Nb3Co5Sb4 [P-43m] / a learned potential, on a structure that the potential relaxed and DFT didn't / MLIP-relaxed volume (no DFT relaxation) 17.05 Å³ per atom / MLFF formation energy E_form of the MLFF-optimised structure without DFT re-optimisation -0.267 eV/atom / ML-potential decomposition energy (negative if stable, structure relaxed by the potential and not by DFT) 83 meV atom⁻¹
cubic PtSi [P213, No. 198] / r2SCAN / net magnetization 0.00 Bohr magnetons per atom